Calculated properties

* In2AlP3 (space group P-3m1), -2% biaxial strain in the (0001) plane: PBEsol electronic density of states near the Fermi level (within about 0.2 eV) 0.480 states/eV per atom, orientationally averaged unscreened plasma frequency 5.651 eV, ab-plane unscreened plasma frequency 5.676 eV, ħω_p,c 5.601 eV, direction-averaged ρλ 11.26 10⁻¹⁶ Ω m², basal-plane resistivity scaling figure of merit (ρ0λ) 10.93 10⁻¹⁶ Ω m²
* Ge (space group I4/mmm): PBEsol electronic density of states near the Fermi level (within about 0.2 eV) 0.461 states/eV per atom, average vF 15.93 10⁵ m/s
* Pt3Au2 (space group R-3m), +1.5% shear deformation between [11-20] and [0001]: PBEsol electronic density of states near the Fermi level (within about 0.2 eV) 0.990 states/eV per atom, strain energy 0.366 meV atom⁻¹, τ_shear 0.500 GPa
* Ti3Ru4Cu (space group R-3m), on the lattice of Ti3Ru4Al: OFR2 electronic density of states near the Fermi level (within about 0.2 eV) 0.699 states/eV per atom
* Mg2Y2AgAu3 (space group I4mm): LDA electronic density of states near the Fermi level (within about 0.2 eV) 0.511 states/eV per atom
* ScInSb2Se2Te4 (space group Pm): rVV10 electronic density of states near the Fermi level (within about 0.2 eV) 0.134 states/eV per atom, isotropic shear modulus μ (Hill approximation) 14.47 GPa, E_Hill 38.05 GPa, Hill-averaged Poisson ratio 0.315
* LaYCu2Ga6 (space group Amm2): mBEEF electronic density of states near the Fermi level (within about 0.2 eV) 0.293 states/eV per atom
* BaInAlGe2 (space group P3m1): PBEsol electronic density of states near the Fermi level (within about 0.2 eV) 0.139 states/eV per atom, isotropic shear modulus μ (Hill approximation) 25.32 GPa, E_Hill 65.09 GPa, C11 96.63 GPa, C12 28.99 GPa, C13 28.92 GPa
* MgGePAs (space group R3m): PBEsol electronic density of states near the Fermi level (within about 0.2 eV) 0.120 states/eV per atom, isotropic shear modulus μ (Hill approximation) 20.35 GPa, E_Hill 54.31 GPa, C11 88.23 GPa, C12 47.30 GPa, C13 31.23 GPa
* Zr2ZnIn (space group Cmmm): r2SCAN electronic density of states near the Fermi level (within about 0.2 eV) 0.689 states/eV per atom, average vF 3.625 10⁵ m/s, orientationally averaged unscreened plasma frequency 4.092 eV, direction-averaged ρλ 14.03 10⁻¹⁶ Ω m²
* Mo2IrSi3 (space group P4/mmm), (110) biaxial strain, ε∥ = +3%, ε⊥ = 0: r2SCAN electronic density of states near the Fermi level (within about 0.2 eV) 0.648 states/eV per atom, strain energy 37.53 meV atom⁻¹, average of the two in-plane principal stresses (tension taken as positive) 13.56 GPa
* CaIrNiSi2 (space group I-4m2): vdW-DF2 electronic density of states near the Fermi level (within about 0.2 eV) 0.617 states/eV per atom, isotropic shear modulus μ (Hill approximation) 42.57 GPa, E_Hill 111.9 GPa, C11 166.7 GPa, C12 50.61 GPa, C13 76.44 GPa
* SnCGeSi5 (space group Pmm2), +6.75% shear deformation between [001] and [010]: LDA electronic density of states near the Fermi level (within about 0.2 eV) 0.088 states/eV per atom
* Zr4RhCu (space group Cmmm): r2SCAN+SOC electronic density of states near the Fermi level (within about 0.2 eV) 0.540 states/eV per atom
* TiGaB (space group P-6m2), biaxially strained by -1% in the (0001) plane: OFR2 electronic density of states near the Fermi level (within about 0.2 eV) 0.155 states/eV per atom, average vF 3.013 10⁵ m/s, strain energy 3.915 meV atom⁻¹, average of the two in-plane principal stresses (tension taken as positive) -4.663 GPa
* NbTiSSe3 (space group P3m1): HSE06+D3(BJ) electronic density of states near the Fermi level (within about 0.2 eV) 0.354 states/eV per atom, isotropic shear modulus μ (Hill approximation) 30.97 GPa, E_Hill 78.66 GPa, C11 171.0 GPa, C12 53.43 GPa, C13 14.73 GPa